Computed values

DFT (r2SCAN) run on Al2 C1 Y6 (Fm-3m, #225), (111) face, 5.5 Å thin film finished: average nearest-neighbour interatomic distance = 2.589 Å, film thickness (nucleus to nucleus) = 2.878 Å, separation of the closest pair of atoms = 2.410 Å
hybrid DFT (HSE06) run on Sc4AgZn2Al (R-3m), (10-10) surface, 5.5 Å film (remark: doubtful: it includes the strain energy of another functional's geometry) finished: surface energy = 1.47 J m-2
HISS run on F3 Li2 Rb1 (Immm, #71), (100) face, 9.6 Å thin film finished: calculated band gap = 8.47 eV
hybrid DFT (HSE06) run on FePt2Ni (I-4m2), (100) surface, 9.3 Å film finished: work function φ = 4.65 eV
sX-LDA run on Ga2 Ge1 Na2 S6 (Fdd2, #43) finished: calculated maximum gap around the Fermi energy = 3.317 eV, calculated gap between the highest occupied and lowest unoccupied levels = 3.317 eV; vs lab value: band gap = 3.29 eV (orthorhombic)
hybrid DFT (HSE06) run on H2CuSeO5 (P-1), F substituting for O (site 5 of 5), 1 in 20 (remark: doubtful: it includes the strain energy of another functional's geometry) finished: substitution energy E_sub = -0.19 eV
DFT-PBEsol run on 9R-BaRuO₃ finished: density of states within about 0.4 eV of the Fermi energy = 0.590 states/eV per atom
DFT-PBEsol run on USb (Fm-3m), (001) surface, 18.3 Å film finished: density of states within about 0.2 eV of the Fermi energy = 3.035 states/eV per atom, spin polarization near E_F = 83.57 %, highest spin moment of any atom = 2.333 μB